DFT results

CuNi$_3$O$_4$ in C2/m, no. 12 by r2SCAN meta-GGA => magnetization M 0.00 Bohr magnetons per atom
Ba3Sc4O9 in I4/mmm by r2SCAN meta-GGA => magnetization M 0.00 Bohr magnetons per atom